(0001) face of beta-Si3N4 carrying 6.0 OH and 6.0 NH groups per square nanometer, etch step (*N)SiF3 + HF(g) + H2O(g) → *NH + H2O(g) + SiF4(g) (HF breaking the last Si-N back bond, with H2O as the proton's relay; once the site has reacted with 2 HF), 1.50 nm² supercell by r2SCAN+rVV10 (remark: this method missed its lab check on barriers; the adsorbed state has already changed a bond; the reference surface relaxed to a lower form; the surface is metastable, as it has a lower form) -> reaction barrier measured from the adsorbed initial state 1.32 eV
otherwise H-covered Si(001)-2×1, reaction PHC(CH3)3* → PH2* + CH2C(CH3)2(g) (β-hydride elimination; the group's β H atom goes to the P atom that bore the alkyl) at the two atoms of one dimer (Si-PHC(CH3)3 and Si-H), 2.36 nm² cell by RPBE//r2SCAN+rVV10 (remark: not checked against measurements; a lower path may exist; a structure isn't fully relaxed) -> activation barrier 1.85 eV, reverse reaction barrier relative to the adsorbed product state 1.44 eV
α-cristobalite SiO2(101) with a single-silanol density of 4.9 nm⁻², reaction Zr-O-H* + SiH3(NiPr2) → Zr-O-SiH3* + HNiPr2 (next cycle's ligand exchange; following O-H* + ZrCl4 → O-ZrCl3* + HCl and then O-ZrCl3* + H2O → O-ZrCl2(OH)* + HCl and then O-ZrCl2(OH)* + H2O → O-ZrCl(OH)2* + HCl and then O-ZrCl(OH)2* + H2O → O-Zr(OH)3* + HCl; the grafted Zr is bonded to one O and one OH of the surface), 1.63 nm² surface cell by r2SCAN+rVV10 (remark: this method missed its lab check on barriers; a higher saddle may lie on the way) -> E_a, measured from an intermediate 0.34 eV, TS energy relative to isolated reactants -0.94 eV
Ge(111), with one H on each top Ge atom, etch step (*Ge)SiH2F → *GeH + SiHF(g) (SiHF leaving), 1.25 nm² cell by HSE06-D3(BJ)//r2SCAN+rVV10 with a ωB97M-V cluster correction (remark: r2SCAN+rVV10 missed its lab check on barriers; the products lie above the transition state; the saddle covers only part of the step) -> energy barrier 2.23 eV, effective barrier (largest energy rise from an earlier to a later state along the pathway, including desorption) 2.42 eV
bare a-Al2O3, etch step CH3F(g) → CH3 (on 1 O) + F (on 1 Al), with the surface's O-Al and O-Al formed, and O-Al parted (CH3F breaking its C-F bond), 1.11 nm² supercell by RPBE//r2SCAN+rVV10 (remark: not checked against measurements; one patch of a glass that a learned potential made) -> reaction barrier measured from the adsorbed initial state 1.08 eV, TS energy relative to isolated reactants 0.69 eV, activation energy of the reverse reaction 2.10 eV